First-principles data

## the transition state of the gas-phase ligand exchange MoO2I2 + SiCl4 → MoO2ClI + SiCl3I, singlet path
ωB97X-D3(BJ) results
forming Si–I bond length: 2.66 Å
Mayer's bond order for the nascent silicon-iodine bond: 0.70